[transition-state theory with Eckart tunneling on PBE0-D3(BJ)//ωB97X-D3(BJ)] reaction of GeCl₄ with HN(CH₃)₂ to form GeCl₃N(CH₃)₂ and HCl in the gas phase (remark: the same calculation in ωB97M-V missed its lab check on rates): log10 of the rate constant in cm³ molecule⁻¹ s⁻¹ (100 °C, high-pressure limit) = -17.7, log10 of the rate constant in cm³ molecule⁻¹ s⁻¹ (200 °C, high-pressure limit) = -17.1, log10 of the rate constant in cm³ molecule⁻¹ s⁻¹ (300 °C, high-pressure limit) = -16.7, log10 of the rate constant in cm³ molecule⁻¹ s⁻¹ (400 °C, high-pressure limit) = -16.3